First-principles data

NaYMnWO6 (space group P21), start: r²SCAN; DFT (r2SCAN); band gap of the r2SCAN starting point for G0W0: 2.00 eV
orthorhombic CrVO4, start: r²SCAN; DFT (r2SCAN); band gap of the r2SCAN starting point for G0W0: 2.10 eV